Computed values

the transition state of the gas-phase silylation WBr5 + SiH4 → W(SiH3)Br4 + HBr, doublet path | ωB97X-D3(BJ) (remark: a structure keeps a stray imaginary mode) | H-Br distance (forming bond): 1.46 Å | H-Br Mayer bond order (forming bond): 0.78
amorphous mixed oxide of indium, gallium and zinc in the atomic proportions 2:2:1, sample 6, generated by quenching, no defect introduced | r²SCAN ΔSCF (remark: such values missed their lab check; a learned potential made the glass) | change in the mean binding-energy difference O 1s less In 3d (relative to crystalline In2O3): 0.12 eV | change in the mean binding-energy difference O 1s less Ga 2p (relative to crystalline β-Ga2O3): -0.29 eV | change in the mean binding-energy difference O 1s less Zn 2p (relative to crystalline ZnO): -0.34 eV
OH-terminated amorphous Al₂O₃ (7.2 OH nm⁻²), C atom (bonded to H and 2 C; one of 3 alike) of intact adsorbed pyridine, surface concentration Γ = 0.90 nm⁻² | r²SCAN+rVV10 (remark: one small patch, and a learned potential made the glass; the surface is metastable, as it has a lower form) | bond length C-H: 1.08 Å | shortest bond length C-C: 1.38 Å | longest bond length C-C: 1.39 Å | height above the adsorbate-free surface's top heavy atom: 1.8 Å
gas-phase dissociation MoO2(OiPr) → MoO2 + OiPr | PBE0-D3(BJ)//ωB97X-D3(BJ) (remark: not checked against measurements) | bond dissociation energy at 0 K: 4.43 eV
SiI₃OH on Si-terminated tetragonal MoSi₂(112) | rev-vdW-DF2 | zero-point energy change on adsorption: 0.01 eV | net Bader charge on the adsorbate: 0.02 e | work function change on adsorption (one adsorbate per 1.24 nm²): -0.23 eV | highest harmonic wavenumber of the adsorbate: 3280 cm-1
gas-phase dissociative ionization e⁻ + Fe(chd)(CO)2 → Fe(CO)2 + chd⁺ + 2 e⁻, chd: 1,3-cyclohexadiene | PBE0-D3(BJ)//ωB97X-D3(BJ) (remark: not checked against measurements; a ground state's spin is unsure) | thermochemical threshold energy at 0 K: 9.60 eV
wurtzite AlN (P63mc), vacancy of N, net spin 0 μB at charge +1 and 1 μB at charge 0 | HISS + one-dimensional multiphonon theory with HSE06 coupling (remark: from an extrapolated curve; other routes probably dominate; such values missed their lab check badly, and real capture can be far faster) | direct multiphonon capture cross-section at 300 K (electron capture at charge +1): 9.3e-17 cm²
gas-phase EI fragmentation pathway SiCl₂I₂ + e⁻ → SiCl₂I + I⁺ + 2e⁻ | CCSD(T)//ωB97X-D3(BJ) (remark: not checked against measurements) | thermochemical threshold energy at 0 K: 13.20 eV
two-atom system of uncharged Be and Rb in free space, lowest electronic state found, relative to the separated-atom limit | scalar-relativistic Hartree-Fock (remark: not checked against measurements) | interaction energy (0.8 Å apart): 96.94 eV | interaction energy (0.9 Å apart): 66.77 eV | interaction energy (1 Å apart): 46.07 eV | interaction energy (1.1 Å apart): 31.85 eV | interaction energy (1.2 Å apart): 22.23 eV | interaction energy (1.3 Å apart): 15.77 eV
the aqueous conversion of [NbO(C6H5O2)(OH)2(H2O)] (octahedral, singlet, ligand bound by 1 phenolic O and 1 phenolic OH, protonated at coordinated phenolic O) to [NbO(C6H5O2)(OH)2(H2O)2] (octahedral, singlet, ligand bound by 1 phenolic O, protonated at phenolic O), balanced by liquid water; ligand, in any protonation state: catecholate | ωB97M-V/SMD//B3LYP-D4 with 12 explicit outer waters and a learned potential's vibrations (remark: not checked against measurements; unsure by about 10 kJ/mol) | standard Gibbs energy change at 25 °C: 21.0 kJ/mol
amorphous In-Zn-O with In:Zn = 1:3, metal atom (of those within 4 Å) whose 1s level changes most at an O vacancy (charge +2) | LAK ΔSCF on r²SCAN geometries (remark: not checked against measurements; a learned potential made the glass; without the cell's charged background, about 0.2 eV higher per unit of positive charge; some sites include a lasting rearrangement of the glass) | core-level Zn 2p binding-energy shift (relative to its element's mean in the defect-free film, mean over 15 sites where that is Zn): 0.39 eV | core-level Zn 2p binding-energy shift (relative to its element's mean in the defect-free film, lowest of 15 sites where that is Zn): -0.04 eV | core-level Zn 2p binding-energy shift (relative to its element's mean in the defect-free film, highest of 15 sites where that is Zn): 0.62 eV | core-level Zn 2p binding-energy shift (relative to its element's mean in the defect-free film, mean over the 7 sites where it's bonded to 3 O): 0.51 eV | core-level Zn 2p binding-energy shift (relative to its element's mean in the defect-free film, mean over the 8 sites where it's bonded to 4 O): 0.29 eV
aluminum (Fm-3m, cubic), isolated 2.99 nm thick (100) slab, 15 ML thick | PBEsol on rescaled r²SCAN geometries | density of states at the Fermi level: 0.392 states/(eV atom)
a-SrTiO₃, reaction Sr-O + H2O → Sr-OH + H-O of one molecule with one Sr-O bond, for cleavage of one typical Sr–O bond of length 2.59 Å, Sr center bound to 7 O, departing O bound to 1 Ti and 3 Sr, angles at O of 89°, 97° and 110° to the bond | PBE0-D3(BJ) on r²SCAN+rVV10 geometries (remark: barely checked against measurements; a learned potential made the glass; other bonds change too; probably about 0.2 eV too low, to judge by coupled cluster on molecules; the search is unsure in glasses with a metal; the attacked bond doesn't fully break) | transition-state energy (relative to the free gas and the empty glass): 0.18 eV | activation barrier (from the molecule's lowest state beside the bond): 0.37 eV
polar dissociation of an isolated ReO₃(NH₂) molecule to ReO₂(NH₂)⁺ and O⁻ by electron impact | PBE0-D3(BJ)//ωB97X-D3(BJ) (remark: not checked against measurements) | thermochemical threshold energy at 0 K: 13.35 eV
interstitial O in a heterostructure of monoclinic HfO₂(010) between W(110) electrodes, 1.6 Å from the outermost atomic plane of the electrode at interface 2, 9.4×10¹³ cm⁻² | r2SCAN (remark: one site in one model) | number of Bader electrons that the electrode gains from the defect: -0.93 | length of the O atom's shortest bond, to Hf: 2.11 Å | Bader charge of the O atom: -1.32 e
NH₃ at an sulfur site in freestanding monolayer 2H-MoS₂ | rev-vdW-DF2 (remark: the same atoms are lower as another defect; a lower bound, as the guest's own compounds aren't counted; not checked against measurements) | formation energy when neutral (Mo-rich, with N from N2 gas and H from H2 gas): 0.45 eV | formation energy when neutral (S-rich, with N from N2 gas and H from H2 gas): 1.79 eV